| Formula | Space group | System | Theory | Remark | CBM effective mass [m0] | observed |
|---|---|---|---|---|---|---|
| OsSrF6 | R-3m | - | SCAN+rVV10 | doubtful | 6.16 | - |
| K4Cs2I5Br | Amm2 | +3.6% shear strain between [001] and [010] | r²SCAN | - | 0.37 | - |
| C8H9NOS | P-1 | at 1.5 GPa | r2SCAN+D3(BJ) | doubtful | 4.06 | - |
| CuCsSe | Cmcm | - | HLE17 | - | 0.50 | - |
| C14H8Se2 | P21/c | +2% biaxial strain in the (100) plane, other dimensions held | r2SCAN+D3(BJ) | - | 2.24 | - |
| 15R-ZnS | - | +4.5% biaxial strain in the (0001) plane, other dimensions held | DFT-LDA | - | 0.15 | unstrained ZnS (phase not stated): electron mass 0.28 m_e (300 K) |
| Pb2Sc2O5 | P4/mmm | on the lattice of Ba2Sc2O5 | r2SCAN+rVV10 | - | 0.28 | - |
| CaN6 | Fddd | -3.6% biaxial strain in the (100) plane | HSE | - | 0.77 | - |
| LuLaCl2Br4 | C2 | - | optB88-vdW | doubtful | 3.81 | - |
| Ta2BaK2O7 | I4/mmm | on the lattice of K2SrTa2O7 | HSE | - | 0.44 | - |
| Ti3Pt3Ge2Si | Imm2 | +1.6% biaxial strain in the (001) plane | GGA-PBEsol | doubtful | 0.51 | - |
| C10H4F2O2S | Pnma | at 6 GPa | TASK | doubtful: the result may have an error that comes from the set-up or the analysis | 2.65 | - |
| Ga4Al2SbPAs4 | Cm | - | HSE | - | 0.10 | - |
| Cs2La2TeSe3 | P3m1 | +3% biaxial strain in the (11-20) plane, other dimensions held | HSE | doubtful | 0.57 | - |
| C2Cl6Se | P21/m | at 3 GPa | r2SCAN+D3(BJ) | doubtful | 1.43 | - |
| ZnHgMgTe3 | Imm2 | +1.8% shear strain between [010] and [001] | r²SCAN | - | 0.10 | - |